Calculated properties

CaPt2Ga2 intermetallic [I4/mmm], (100) slab, 4.1 Å thick by HSEsol => calculated band gap 0.00 eV
Rh3Ni intermetallic [Pmmm] by HSE06 hybrid DFT => calculated band gap 0.00 eV
potassium actinium bismuth telluride (K2AcBiTe4) [P2/m] by HSE06 hybrid DFT => calculated band gap 2.04 eV
Ta5Mo4Pt intermetallic [P4/mmm], (110) slab, 9.1 Å thick by HSE06 hybrid DFT => calculated band gap 0.00 eV
Co4Ni5 intermetallic [I4/mmm] by r2SCAN meta-GGA => calculated band gap 0.00 eV
Sn2SiGeN4 [Cm] by DD-RSH-CAM => calculated band gap 1.38 eV
nickel vanadium fluoride (NiV2F12) [P-1], freestanding sheet, 2 monolayers by HISS => calculated band gap 4.04 eV
CaZn2GaAl [I-4m2] by DFT (PBEsol) => calculated band gap 0.00 eV
IrNi5 intermetallic [Amm2], (010) slab, 5.1 Å thick by HSE06 hybrid DFT => calculated band gap 0.00 eV
Pd4Bi3 intermetallic [I4/mmm], (101) slab, 10.4 Å thick by HSE03 => calculated band gap 0.00 eV
TiNi2CuAl2 intermetallic [Amm2], (010) slab, 8.5 Å thick by DFT-LDA => calculated band gap 0.00 eV
Tl2Ag2S3Te [P1] by HSE06 hybrid DFT => calculated band gap 0.34 eV
calcium magnesium fluoride (CaMgF4) [C2/c], (010) slab, 10.8 Å thick by r2SCAN meta-GGA => calculated band gap 7.39 eV
indium aluminum nitride (In2AlN3) [P-3m1] by OFR2 => calculated band gap 1.21 eV
indium gallium telluride (InGaTe3) [Cmc2_1] by rev-vdW-DF2 => calculated band gap 0.23 eV
MgPt5Pd2 intermetallic [I4/mmm], (100) slab, 9.7 Å thick by HSE12 => calculated band gap 0.00 eV